PtSeTe (No. 12), (010) slab, 8.0 Å slab
functional: PET-OMat-S (machine-learned potential)
surface energy per unit area: 0.74 J m-2

GaAl7As4Sb4 (R3m), neutral Sb vacancy (site 2 of 4), 48-atom cell, from the pure elements
functional: DFT-PBEsol
formation energy E_f: 2.57 eV

B4CO4 (No. 82), (110) slab, 16.1 Å slab
functional: DFT-PBEsol
surface energy per unit area: 1.26 J m-2

Zn4CdSe2Te3 (No. 8)
functional: hybrid DFT (HSE06)
calculated largest energy gap near the Fermi level: 1.117 eV
calculated HOMO-LUMO energy gap ΔEHL: 1.117 eV

NiAs-type magnesium selenide, (10-10) slab, 10.0 Å slab
functional: DFT-PBEsol
EA: 4.02 eV

SrMoWS6 (C2)
functional: PET-OMAD-S (machine-learned potential)
atomic volume: 23.0 Å^3/atom

W2LaSi2C (No. 123), Al on the Si site, substitution level 1/8
functional: DFT (r2SCAN)
lattice parameter a: 4.231 Å
lattice constant c: 5.537 Å
⟨d⟩ from the doped site to its 5 NNs: 2.630 Å
ΔV_atom/V_atom: 0.920 %

intermetallic SrCa2Zn2 (No. 12), Ba on the Sr site, substitution level 1/5
functional: DFT-PBEsol
substitution energy E_sub: 0.06 eV